Formula	Space group	System	Theory	Remark	Result
MoPd4	R-3m, No. 166	neutral vacant Pd site (next to 12 Pd), simulation box of 35 atoms	r²SCAN	-	near-Fermi-level density of states (DOS, window half-width ≈ 0.4 eV) 1.094 states/eV per atom
Ba2IrGaN	P4/mmm, No. 123	-	LDA	-	near-Fermi-level density of states (DOS, window half-width ≈ 0.4 eV) 0.586 states/eV per atom
Ba2ZnAs2	C2/c, No. 15	Ga replacing Zn, 1/6 substitution	HSE06	doubtful: the k-mesh, or the interpolation on it, may be too coarse	theoretical maximum gap around the Fermi energy 1.108 eV
Sr2MnS2F2	P-4m2, No. 115	Fe replacing Mn, 1/4 substitution	HSE06	doubtful	theoretical maximum gap around the Fermi energy 2.855 eV